First-principles data

Calculations on S$_{i}$ in IrZn$_{15}$ (P$\bar{6}$m2, No. 187) with r²SCAN yield a volume that one added S atom takes up of 73.4 Å³ and a change of the cell's net moment with one S atom added of 0.00 μB.
Calculations on S$_{i}$ in Mo$_3$Si$_4$ (I4/mmm, No. 139) with r²SCAN yield a volume that one added S atom takes up of 21.2 Å³ and a change of the cell's net moment with one S atom added of 0.00 μB.